Computed values

MS-B86bl predicts that NiB2 (space group Pmmn) has a computed band gap of 0.00 eV. PET-OMat-S (machine-learned potential) predicts that Al3BN3P (space group P3m1) (in the Ga3BN3P lattice) (remark: without LO-TO splitting) has a top optical phonon of 831 cm-1. PET-OMAD-S (machine-learned potential) predicts that RbMgAuSe2 (space group Cmme) (remark: without LO-TO splitting) has a top optical phonon of 325 cm-1. r2SCAN meta-GGA predicts that K2TiH6 (space group P-62m) has a volume of 11.4 Å³/atom. HSE06 hybrid DFT predicts that CuInAl3GaO8 (space group R3m) (-0.5% (0001) biaxial strain) has a strain normal to the (0001) plane of 0.358 %. r2SCAN meta-GGA gives Zr4PdAg3 (space group P4/mmm) an energy of formation of -0.14 eV/atom. HSE06 hybrid DFT gives ordered AlAs0.6P0.4 (space group R3m) a computed smallest direct gap of 3.013 eV. optB88-vdW predicts that PbMn2I6 (space group C2/m) has a largest spin moment on one atom of 4.489 μB.